MgRhZr2 (space group P4mm) by PET-OMAD-S (machine-learned potential) -> volume 19.1 Å³ per atom
S3SeSiZn2 (space group P1) by PET-OMAD-S (machine-learned potential) -> formation energy per atom -0.70 eV per atom
Pb2TaO4 (space group I4/mmm), at 2 GPa by DFT-r2SCAN -> softest optical mode frequency at q = 0 (negative if unstable) -31.48 1/cm
RaSe2Sr (space group R-3m) by SOGGA (remark: without LO-TO splitting) -> ω_max(Γ) 142 1/cm